DFT results

Compound & System & Method & Remark & Intra-adsorbate N–N bond length [Å] \\
\hline
N2 on O-precovered Ir(111) (9.7 O/nm²) & slab area 1.03 × 10⁻¹⁴ cm² per cell & rev-vdW-DF2 & the search may have missed a lower arrangement of the layer & 1.10 \\